| Formula | Space group | Case | Theory | V_Mg hopping barrier E_mig for the easiest percolating pathway at the HSE06 level [eV] |
|---|---|---|---|---|
| MgAl2SiN4 | Pmn21, no. 31 | ion: Mg, by: vacancy, directions: 1 | a search for hops corrected in HSE06 (with a learned potential, which alone relaxed some or all structures) | 4.04 |